Simulation summary

Calculations on SnTiBa2O6 [#225] ((001) biaxial strain, ε = +0.8%) with PBEsol (remark: without LO-TO splitting) yield a top optical phonon of 739 cm⁻¹.